Crystal  Space group  System  Method  Result  measured
Y3Pd6Zn2 intermetallic  Im-3m  -  r2SCAN, from the optical spectrum  free-carrier plasma energy 2.71 eV  -
bismuth aluminum oxide Bi3AlO6  Cmc2_1  (110) surface plane  r2SCAN  IP 5.5 eV  -
ikunolite (Bi4S3)  -  -  HSE06  calculated band gap Eg 0.0 eV  -
scandium indium telluride ScInTe3  Pnma  -  r2SCAN+rVV10  shear modulus μ 14 GPa; Young's modulus E 35 GPa  -
Y2Rh3In5  Cmc21  -  r2SCAN+rVV10  atomic volume 21 Å³ per atom  -
yttrium iridium silicide YIrSi  Pnma  -  Meep, on r2SCAN  extinction ratio of the wire grid at 248 nm 31.8 dB; pass-axis transmittance of the wire grid at 248 nm 44 %  -
InCdSbTe  Pca2_1  (010) surface plane  r2SCAN+rVV10  surface energy σ 0.3 J m⁻²  -
α-HgS  -  -  HSE06+D3  calculated minimum direct energy gap 2.20 eV; crystallographic density Dx 8.39 g/cm^3; E_compound − E_competing phases -174 meV atom⁻¹  band gap = 2.0 eV (red form), density = 8.1 g/cm³ (cinnabar)
half-Heusler NiYSb  -  -  HSE06  calculated minimum direct energy gap 1.50 eV  -
bismuth gold oxide BiAuO2  C2/c  -  r2SCAN  atomic volume 21 Å³ per atom  -
calcium iron oxide CaFeO4  I4_1/a  -  r2SCAN  ΔEf -1.8 eV per atom  -
Ti4SiC2  Cmcm  -  r2SCAN  r2SCAN resistivity of a square wire of width 8 nm at 300 K, including any spin-orbit correction 26.3 uOhm cm; r2SCAN Drude scattering time τ of electrons at 300 K, including any SOC correction 14.8 fs; phonon-limited resistivity at 77 K from the Ziman formula (r2SCAN, including any spin-orbit correction) 2.13 uOhm cm; unscreened plasma frequency (r2SCAN, spin-orbit corrected where applicable) 3.29 eV; r2SCAN phonon-limited temperature coefficient of resistivity α at 300 K with any correction for spin-orbit coupling 0.451 % per K; maximum-to-minimum directional resistivity ratio from r2SCAN with any spin-orbit coupling correction 2.41  -